Simulation summary

Q: What does HSE give for Ni2Lu Laves phase in Fd-3m?
A: The bulk modulus is 132 GPa.